Computed values

Compound  Case  Functional  Remark  Result
gaseous RuF4  10 Pa mixed with 100 Pa of N2  unimolecular rate theory on r²SCAN-D4//PBE0-D3(BJ)  the same calculation in ωB97M-V missed its lab check on main-group rates  log10 of an upper bound on the total one-step unimolecular decomposition rate in s⁻¹ (100 °C) -37.4; log10 of an upper bound on the total one-step unimolecular decomposition rate in s⁻¹ (200 °C) -26.3; log10 of an upper bound on the total one-step unimolecular decomposition rate in s⁻¹ (300 °C) -19.2; log10 of an upper bound on the total one-step unimolecular decomposition rate in s⁻¹ (400 °C) -14.3
gaseous Rh(CH2CHCH2)(CO)2  10 Pa mixed with 100 Pa of N2  unimolecular rate theory on ωB97M(2)//PBE0-D3(BJ)  the same calculation in ωB97M-V missed its lab check on main-group rates  log10 of an upper bound on the total one-step unimolecular decomposition rate in s⁻¹ (100 °C) -9.0; log10 of an upper bound on the total one-step unimolecular decomposition rate in s⁻¹ (200 °C) -3.3; log10 of an upper bound on the total one-step unimolecular decomposition rate in s⁻¹ (300 °C) 0.4; log10 of an upper bound on the total one-step unimolecular decomposition rate in s⁻¹ (400 °C) 2.8; temperature at which an upper bound on the total one-step unimolecular decomposition rate reaches 0.01 s⁻¹ 230 °C
gaseous SiI3OCH3  10 Pa mixed with 100 Pa of N2  unimolecular rate theory on ωB97M-V//PBE0-D3(BJ)  this method missed its lab check on main-group rates  log10 of an upper bound on the total one-step unimolecular decomposition rate in s⁻¹ (100 °C) -22.8; log10 of an upper bound on the total one-step unimolecular decomposition rate in s⁻¹ (200 °C) -14.3; log10 of an upper bound on the total one-step unimolecular decomposition rate in s⁻¹ (300 °C) -8.9; log10 of an upper bound on the total one-step unimolecular decomposition rate in s⁻¹ (400 °C) -5.0; temperature at which an upper bound on the total one-step unimolecular decomposition rate reaches 0.01 s⁻¹ 505 °C
gaseous WO2F2  10 Pa mixed with 100 Pa of N2  unimolecular rate theory on ωB97M-V//PBE0-D3(BJ)  this method missed its lab check on main-group rates  log10 of an upper bound on the total one-step unimolecular decomposition rate in s⁻¹ (100 °C) -63.0; log10 of an upper bound on the total one-step unimolecular decomposition rate in s⁻¹ (200 °C) -46.2; log10 of an upper bound on the total one-step unimolecular decomposition rate in s⁻¹ (300 °C) -35.4; log10 of an upper bound on the total one-step unimolecular decomposition rate in s⁻¹ (400 °C) -28.0